Computed values

## Ta$_{2}$WCo$_{9}$, slab cut parallel to the (0001) plane, around 12 Å thick, {111} surface in the parent cubic setting, substitutional Ru on the outermost Co sites
GGA-PBEsol results
calculated band gap: 0.00 eV

## Nb$_{2}$W$_{2}$Mo(010) surface in Fmm2, 6.8-Å-thick slab
GGA-PBEsol results
calculated band gap: 0.00 eV

## MnNi$_{4}$Ge$_{6}$ in I$\bar{4}$2m
r²SCAN results
calculated band gap: 0.00 eV

## MgCd$_{3}$Zn$_{2}$Te$_{4}$S$_{2}$ in Cm
r²SCAN results
calculated band gap: 1.21 eV

## tetragonal Heusler Rh$_{2}$CoSb
HSE results
calculated band gap: 0.00 eV

## ZrTiTe$_{3}$ in P2$_{1}$/m
GGA-PBEsol results
calculated band gap: 0.00 eV

## PtAg(10$\bar{1}$1) surface in R$\bar{3}$m, 9.6-Å-thick slab
r2SCAN+rVV10 results
calculated band gap: 0.00 eV

## tetragonal sodium aluminum hydride(101) surface, 4.5-Å-thick slab
r²SCAN results
calculated band gap: 5.41 eV